Computed values

Crystal; Space group; Method; Remark; E_f [eV atom⁻¹]
intermetallic Fe2Co3Pt7Cu2; P4mm; PW91; doubtful: it includes the strain energy of another functional's geometry; -0.12
ScIn2AlN4; C2/m; DFT-LDA; doubtful: it includes the strain energy of another functional's geometry; -0.90
ordered W0.5Mo0.5O3; P21; DFT (PBEsol); -; -2.09
ordered Sc0.5Ga0.25Al0.25N; Imm2; DFT (PBEsol); -; -1.33